DFT results

Compound; System; Theory; Remark; (+1/0) charge transition level above the a-InGa3Zn2O8 VBM [eV]
Ga vacancy containing 2 extra H near the interface of an amorphous Al2O3 film on amorphous InGa3Zn2O8; depth in a-InGa3Zn2O8 = 2.2 Å, relative to interface 1; r²SCAN; "one site in one model; a metastable level in HSE06; the glass itself may hold the carrier; includes a wider rearrangement of the stack; the same calculation in HSE06 missed its lab check"; 1.40